First-principles data

## ferroelectric orthorhombic HfO₂, N_O-Sc_Hf, most stable configuration of each charge state
r2SCAN results
remark: not checked against measurements
relaxation volume (charge +2, Fermi level at the valence band top): 3.8 Å³
relaxation volume (charge +2, Fermi level at the conduction band bottom): 7.4 Å³
slope of the formation energy with tensile biaxial strain in the (001) plane (charge +2, Fermi level at the valence band top): -77 meV/%
slope of the formation energy with tensile strain under uniaxial stress along [100] (charge +2, Fermi level at the valence band top): 0 meV/%

## rutile SnO2 [P42/mnm], In on Sn's site next to In on Sn's site, in its lowest form at each charge
r2SCAN results
remark: the pair may not be bound; not checked against measurements
relaxation volume (charge -2, Fermi level at the valence band top): 10.1 Å³
relaxation volume (charge -2, Fermi level at the conduction band bottom): -7.1 Å³
slope of the formation energy with tensile biaxial strain in the (001) plane (charge -2, Fermi level at the valence band top): -146 meV/%
slope of the formation energy with tensile strain under uniaxial stress along [100] (charge -2, Fermi level at the valence band top): -29 meV/%

## 4H-SiC, S_C-Ti_Si, most stable configuration of each charge state
HSE06 results
remark: not checked against measurements
relaxation volume (charge +1, Fermi level at the valence band top): 14.5 Å³
relaxation volume (charge +1, Fermi level at the conduction band bottom): 14.9 Å³
slope of the formation energy with tensile biaxial strain in the (001) plane (charge +1, Fermi level at the valence band top): -541 meV/%
slope of the formation energy with tensile strain under uniaxial stress along [100] (charge +1, Fermi level at the valence band top, minimum over orientations): -220 meV/%
slope of the formation energy with tensile strain under uniaxial stress along [100] (charge +1, Fermi level at the valence band top, maximum over orientations): -203 meV/%

## wurtzite AlN [P63mc], C on N's site next to S on N's site, in its lowest form at each charge
r2SCAN results
remark: not checked against measurements
relaxation volume (charge +1, Fermi level at the valence band top): 15.8 Å³
relaxation volume (charge +1, Fermi level at the conduction band bottom): 22.5 Å³
slope of the formation energy with tensile biaxial strain in the (001) plane (charge +1, Fermi level at the valence band top): -269 meV/%
slope of the formation energy with tensile strain under uniaxial stress along [100] (charge +1, Fermi level at the valence band top, minimum over orientations): -103 meV/%
slope of the formation energy with tensile strain under uniaxial stress along [100] (charge +1, Fermi level at the valence band top, maximum over orientations): -92 meV/%

## alpha-Al₂O₃, C_Al-Y_Al, most stable configuration of each charge state
r2SCAN results
remark: not checked against measurements
relaxation volume (charge 0): 13.7 Å³

## Si, Au_Si-Se_Si, most stable configuration of each charge state
DD-r²SCAN results
remark: the spin is unsure
relaxation volume (charge +1, Fermi level at the valence band top): 8.9 Å³
relaxation volume (charge +1, Fermi level at the conduction band bottom): 6.2 Å³
slope of the formation energy with tensile biaxial strain in the (001) plane (charge +1, Fermi level at the valence band top): -70 meV/%
slope of the formation energy with tensile strain under uniaxial stress along [110] (charge +1, Fermi level at the valence band top, minimum over orientations): -59 meV/%
slope of the formation energy with tensile strain under uniaxial stress along [110] (charge +1, Fermi level at the valence band top, maximum over orientations): -6 meV/%

## beta-Si3N4 [P63/m], Si on N's site next to Ti on Si's site, in its lowest form at each charge
HSE06 results
remark: not checked against measurements
relaxation volume (charge +1, Fermi level at the valence band top): 17.9 Å³
relaxation volume (charge +1, Fermi level at the conduction band bottom): 20.1 Å³
slope of the formation energy with tensile biaxial strain in the (001) plane (charge +1, Fermi level at the valence band top): -612 meV/%
slope of the formation energy with tensile strain under uniaxial stress along [100] (charge +1, Fermi level at the valence band top, minimum over orientations): -309 meV/%
slope of the formation energy with tensile strain under uniaxial stress along [100] (charge +1, Fermi level at the valence band top, maximum over orientations): -81 meV/%

## GaAs, Si_As-Hᵢ, most stable configuration of each charge state
r2SCAN results
relaxation volume (charge 0): 9.0 Å³
slope of the formation energy with tensile biaxial strain in the (001) plane (charge 0): -47 meV/%
slope of the formation energy with tensile strain under uniaxial stress along [110] (charge 0, minimum over orientations): -33 meV/%
slope of the formation energy with tensile strain under uniaxial stress along [110] (charge 0, maximum over orientations): -13 meV/%

## ordered Hf₀.₅Zr₀.₅O₂ [Pc, no. 7], Ta_Hf-V_Zr, alloy with ordered site occupancies, energetically preferred defect structure taken separately for each charge
r2SCAN results
remark: not checked against measurements
relaxation volume (charge -4, Fermi level at the valence band top): 8.5 Å³
relaxation volume (charge -4, Fermi level at the conduction band bottom): 0.2 Å³

## AlAs, Si_Al-V_As, most stable configuration of each charge state
DD-r²SCAN results
remark: not checked against measurements
relaxation volume (charge -1, Fermi level at the valence band top): -26.7 Å³
relaxation volume (charge -1, Fermi level at the conduction band bottom): -23.8 Å³
slope of the formation energy with tensile biaxial strain in the (001) plane (charge -1, Fermi level at the valence band top, minimum over orientations): 131 meV/%
slope of the formation energy with tensile biaxial strain in the (001) plane (charge -1, Fermi level at the valence band top, maximum over orientations): 147 meV/%
slope of the formation energy with tensile strain under uniaxial stress along [110] (charge -1, Fermi level at the valence band top, minimum over orientations): -12 meV/%
slope of the formation energy with tensile strain under uniaxial stress along [110] (charge -1, Fermi level at the valence band top, maximum over orientations): 141 meV/%

## cubic diamond (C), Mg_C-O_C, most stable configuration of each charge state
r2SCAN results
relaxation volume (charge -1, Fermi level at the valence band top): 12.5 Å³
relaxation volume (charge -1, Fermi level at the conduction band bottom): 11.7 Å³
slope of the formation energy with tensile biaxial strain in the (001) plane (charge -1, Fermi level at the valence band top, minimum over orientations): -707 meV/%
slope of the formation energy with tensile biaxial strain in the (001) plane (charge -1, Fermi level at the valence band top, maximum over orientations): -472 meV/%
slope of the formation energy with tensile strain under uniaxial stress along [110] (charge -1, Fermi level at the valence band top, minimum over orientations): -422 meV/%
slope of the formation energy with tensile strain under uniaxial stress along [110] (charge -1, Fermi level at the valence band top, maximum over orientations): -218 meV/%

## anatase TiO₂ [I4₁/amd, no. 141], Brᵢ, lowest-energy structure on the migration pathway
PBEsol results
remark: not checked against measurements
relaxation volume (charge +1, Fermi level at the valence band top): 13.3 Å³
relaxation volume (charge +1, Fermi level at the conduction band bottom): 12.1 Å³

## quartz (SiO₂) [P3₂21, no. 154], S_O-Oᵢ, most stable configuration of each charge state
r2SCAN results
remark: not checked against measurements
relaxation volume (charge +1, Fermi level at the valence band top): 33.6 Å³
relaxation volume (charge +1, Fermi level at the conduction band bottom): 48.5 Å³

## wurtzite ZnO [P63mc], Pd on Zn's site, in its lowest form at each charge
DD-r²SCAN results
remark: not checked against measurements
relaxation volume (charge +1, Fermi level at the valence band top): 6.8 Å³
relaxation volume (charge +1, Fermi level at the conduction band bottom): 9.3 Å³
slope of the formation energy with tensile biaxial strain in the (001) plane (charge +1, Fermi level at the valence band top): -88 meV/%
slope of the formation energy with tensile strain under uniaxial stress along [100] (charge +1, Fermi level at the valence band top): -24 meV/%

## wurtzite GaN [P63mc], Cd on Ga's site next to Zn on Ga's site, in its lowest form at each charge
DD-r²SCAN results
remark: not checked against measurements
relaxation volume (charge -1, Fermi level at the valence band top): 10.2 Å³
relaxation volume (charge -1, Fermi level at the conduction band bottom): 4.2 Å³
slope of the formation energy with tensile biaxial strain in the (001) plane (charge -1, Fermi level at the valence band top): -140 meV/%
slope of the formation energy with tensile strain under uniaxial stress along [100] (charge -1, Fermi level at the valence band top, minimum over orientations): -75 meV/%
slope of the formation energy with tensile strain under uniaxial stress along [100] (charge -1, Fermi level at the valence band top, maximum over orientations): -6 meV/%

## MgO [Fm-3m], Re on Mg's site, in its lowest form at each charge
r2SCAN results
remark: not checked against measurements
relaxation volume (charge +2, Fermi level at the valence band top): 6.3 Å³
relaxation volume (charge +2, Fermi level at the conduction band bottom): 26.0 Å³

## HfSiO4 [I41/amd], N on O's site next to P on Si's site, in its lowest form at each charge
r2SCAN results
remark: not checked against measurements
relaxation volume (charge -2, Fermi level at the valence band top): 8.3 Å³
relaxation volume (charge -2, Fermi level at the conduction band bottom): 0.3 Å³
slope of the formation energy with tensile biaxial strain in the (001) plane (charge -2, Fermi level at the valence band top): -46 meV/%
slope of the formation energy with tensile strain under uniaxial stress along [100] (charge -2, Fermi level at the valence band top, minimum over orientations): -25 meV/%
slope of the formation energy with tensile strain under uniaxial stress along [100] (charge -2, Fermi level at the valence band top, maximum over orientations): -19 meV/%

## C-type Y₂O₃, Zr_Y-V_O, most stable configuration of each charge state
r2SCAN results
remark: not checked against measurements
relaxation volume (charge 0): -2.9 Å³

## zinc-blende InP [F-43m], Re on In's site, in its lowest form at each charge
r2SCAN results
relaxation volume (charge +1, Fermi level at the valence band top): -11.5 Å³
relaxation volume (charge +1, Fermi level at the conduction band bottom): 2.2 Å³
slope of the formation energy with tensile biaxial strain in the (001) plane (charge +1, Fermi level at the valence band top): 44 meV/%
slope of the formation energy with tensile strain under uniaxial stress along [110] (charge +1, Fermi level at the valence band top): 22 meV/%

## GaP, N_P-Si_Ga, most stable configuration of each charge state
DD-r²SCAN results
remark: not checked against measurements
relaxation volume (charge 0): -23.6 Å³
slope of the formation energy with tensile biaxial strain in the (001) plane (charge 0): 153 meV/%
slope of the formation energy with tensile strain under uniaxial stress along [110] (charge 0, minimum over orientations): 75 meV/%
slope of the formation energy with tensile strain under uniaxial stress along [110] (charge 0, maximum over orientations): 76 meV/%

## AuAl [P21/m], C at a vacancy of Au near Au on Al's site, replacing one 2e Al atom whose nearest neighbor is Au at 2.61 Å, cell with β = 92°
r2SCAN results
remark: may depend on the cell's size
relaxation volume (240-site supercell): 3.1 Å³
distance from the defect atom to the nearest Al atom: 1.91 Å
Bader charge of the C defect atom: -2.32 e

## WC [P6̄m2, no. 187], Clᵢ, a further low-energy defect structure, host C dislodged to an off-lattice position by Cl taking its site, 6 W and 9 C around the Cl atom, which lies 0.05 Å from the closest ideal C site
r2SCAN results
remark: rough, from a coarse k-mesh
relaxation volume: 16.9 Å³

## rhombohedral AlLaO₃, Si_Al-V_O, most stable configuration of each charge state
HSE06 results
remark: rough, as the host's stress is far from linear; not checked against measurements
relaxation volume (charge +1, Fermi level at the valence band top): -4.9 Å³
relaxation volume (charge +1, Fermi level at the conduction band bottom): -6.4 Å³
slope of the formation energy with tensile biaxial strain in the (001) plane (charge +1, Fermi level at the valence band top): 114 meV/%
slope of the formation energy with tensile strain under uniaxial stress along [100] (charge +1, Fermi level at the valence band top, minimum over orientations): -12 meV/%
slope of the formation energy with tensile strain under uniaxial stress along [100] (charge +1, Fermi level at the valence band top, maximum over orientations): 45 meV/%

## hexagonal La2O3 [P-3m1], F on O's site next to Zr on La's site, in its lowest form at each charge
HSE06 results
remark: not checked against measurements
relaxation volume (charge +2, Fermi level at the valence band top): -1.7 Å³
relaxation volume (charge +2, Fermi level at the conduction band bottom): 0.0 Å³
slope of the formation energy with tensile biaxial strain in the (001) plane (charge +2, Fermi level at the valence band top): 90 meV/%
slope of the formation energy with tensile strain under uniaxial stress along [100] (charge +2, Fermi level at the valence band top, minimum over orientations): -22 meV/%
slope of the formation energy with tensile strain under uniaxial stress along [100] (charge +2, Fermi level at the valence band top, maximum over orientations): 40 meV/%

## TaC [Fm-3m], interstitial I, most stable site, I takes a site of C and pushes that atom out, I next to 6 Ta and 12 C, host C displaced off the lattice sites
r2SCAN results
remark: rough, from a coarse k-mesh
relaxation volume: 33.4 Å³

## LaAl₂ [Fd3̄m, no. 227], Nᵢ-V_La
r2SCAN results
relaxation volume (192-site supercell): 4.1 Å³
distance from the defect atom to the nearest Al atom: 1.88 Å
distance from the N defect atom to the center of the vacant site: 2.12 Å
Bader charge of the N defect atom: -2.13 e

## cubic BAs [F4̄3m, no. 216], Be_B, most stable configuration of each charge state
r2SCAN results
remark: not checked against measurements
relaxation volume (charge -1, Fermi level at the valence band top): 5.4 Å³
relaxation volume (charge -1, Fermi level at the conduction band bottom): 6.5 Å³
slope of the formation energy with tensile biaxial strain in the (001) plane (charge -1, Fermi level at the valence band top): -73 meV/%
slope of the formation energy with tensile strain under uniaxial stress along [110] (charge -1, Fermi level at the valence band top): -36 meV/%

## zinc-blende ZnS [F4̄3m, no. 216], Na_Zn-Hᵢ, most stable configuration of each charge state
r2SCAN results
remark: not checked against measurements
relaxation volume (charge 0): 15.4 Å³
slope of the formation energy with tensile biaxial strain in the (001) plane (charge 0): -61 meV/%
slope of the formation energy with tensile strain under uniaxial stress along [110] (charge 0, minimum over orientations): -51 meV/%
slope of the formation energy with tensile strain under uniaxial stress along [110] (charge 0, maximum over orientations): -12 meV/%

## α-quartz GeO₂, Al_Ge-Al_Ge, most stable configuration of each charge state
DD-r²SCAN results
remark: the pair may not be bound; not checked against measurements
relaxation volume (charge -2, Fermi level at the valence band top): 3.0 Å³
relaxation volume (charge -2, Fermi level at the conduction band bottom): -12.2 Å³
slope of the formation energy with tensile biaxial strain in the (001) plane (charge -2, Fermi level at the valence band top): -22 meV/%
slope of the formation energy with tensile strain under uniaxial stress along [100] (charge -2, Fermi level at the valence band top, minimum over orientations): -12 meV/%
slope of the formation energy with tensile strain under uniaxial stress along [100] (charge -2, Fermi level at the valence band top, maximum over orientations): -5 meV/%